gaseous AsMe2(NEt2), name: (diethylamino)dimethylarsine by G0W0@ωB97X-D3(BJ)//ωB97X-D3(BJ) => binding energy of occupied level 7 counted down from the HOMO, degenerate levels counted once 13.1 eV, binding energy of occupied level 8 counted down from the HOMO, degenerate levels counted once 13.9 eV, binding energy of occupied level 9 counted down from the HOMO, degenerate levels counted once 14.4 eV, binding energy of occupied level 10 counted down from the HOMO, degenerate levels counted once 14.4 eV, binding energy of occupied level 11 counted down from the HOMO, degenerate levels counted once 14.8 eV, binding energy of occupied level 12 counted down from the HOMO, degenerate levels counted once 15.9 eV